With GGA-PBEsol, we obtain for Ca2LuRuO6 [P4/mmm] a formation energy of -2.26 eV/atom.
Calculations on Cd7Cu [Fmmm] with HSE (remark: doubtful: it relaxed to a cell whose proportions differ from the given one's by over 8%) yield a formation energy of 0.03 eV/atom.
Calculations on SrNiGa6 [P4/mmm] with GGA-PBEsol yield a formation energy of -0.41 eV/atom.
With r²SCAN, we obtain for MgGeN2 [R-3m] a formation energy of -0.48 eV/atom.
Calculations on Sc3TlC [Pm-3m] with r²SCAN yield a formation energy of -0.79 eV/atom.
Calculations on PtCo3Ga4 [R3] (in the ferromagnetic phase) with RPA@PBEsol (remark: doubtful: it includes the strain energy of another functional's geometry) yield a formation energy of -0.31 eV/atom.
With r²SCAN, we obtain for BaSmPt4 [F-43m] a formation energy of -0.91 eV/atom.
With GGA-PBEsol, we obtain for BaMoH6 [R-3m] a formation energy of 0.13 eV/atom.
With PET-OMat-S+D3(BJ) (machine-learned potential), we obtain for MgCu2HfTe4 [I-42m] a formation energy of -0.32 eV/atom.
With HSE, we obtain for ordered TiIn0.8Ga0.2 [P4/mmm] (remark: doubtful: it includes the strain energy of another functional's geometry) a formation energy of -0.29 eV/atom.
With AM05, we obtain for AgGaSeSO8 [C2/m] (C2/m-ordered, unlike-pair fraction 0%) (remark: doubtful: it includes the strain energy of another functional's geometry) a formation energy of -0.83 eV/atom.
Calculations on CuInSn2O6 [R3] with OFR2 (remark: doubtful: it includes the strain energy of another functional's geometry) yield a formation energy of -1.45 eV/atom.
With PET-OMat-S (machine-learned potential), we obtain for TiCo2IrSi5 [P3m1] a formation energy of -0.53 eV/atom.
With RPA@r2SCAN, we obtain for AlSe2 [P63/mmc] a formation energy of -0.53 eV/atom.
With HSE, we obtain for Sc3CoPb3Ge2 [P-62m] a formation energy of -0.27 eV/atom.
With r²SCAN, we obtain for Yb3PbC [Pm-3m] a formation energy of -0.35 eV/atom.